Simulation summary

DFT-PBEsol run on ordered Hf3Zr0.5Ti0.5CN3 [Pm] (remark: doubtful: it includes the strain energy of another functional's geometry) finished: formation energy referenced to the R3m phases of Hf3ZrCN3 and Hf3TiCN3 = 6.167 meV/atom